Calculated properties

crystal	space group	system	method	result
Ru2Si	P-62m	-	SCAN	near-Fermi-level density of states (DOS, window half-width ≈ 0.2 eV) 1.178 states/eV per atom
Cd2IrO4	P2/m	on the lattice of Mn2IrO4	optB88-vdW	magnetic moment 0.10 Bohr magnetons per atom